Computed values

ErCu4Hg (space group #216) was studied in DFT (r2SCAN), where its density equals 11.53 g/cm³, its energy above competing phases equals -47 meV/atom and its states at Fermi level equals 0.45 per eV per atom.

Within the RPA on a second structure type (on r2SCAN's orbitals), chalcopyrite MgSnAs2 is found to have a relative energy of the α-NaFeO2-type form by the RPA of 178 meV per atom and an absolute RPA energy difference from the α-NaFeO2-type form of 178 meV per atom.

NaCaVO4 (space group #63) was studied in hybrid DFT (HSE06), where its calculated band gap equals 5.32 eV.

Ni5GaAs (space group P4/mmm) was studied in DFT (r2SCAN), where its volume equals 11.9 Å³/atom.

Within hybrid DFT (HSE06), MnSn2O6 (space group P42/mnm) is found to have a calculated least direct gap of 2.98 eV.

Within DFT (r2SCAN), Ca3LaCr2Ti2O12 (space group #6) is found to have a largest atomic moment of 1.99 μB, a magnetisation of 0.00 T and a lead of parallel spins over the best other order of -8 meV per magnetic atom.

NaCdVO4 (space group Cmcm) was studied in the RPA on formation and cohesion (on r2SCAN's orbitals), where its formation energy by the RPA equals -2.10 eV per atom.

pyrochlore gadolinium titanate was studied in r2SCAN+DMFT at 600 K with a fixed double counting, paramagnetic, where its instantaneous local moment by DMFT equals 1.168 μB and its lasting local moment by DMFT equals 0.00 μB.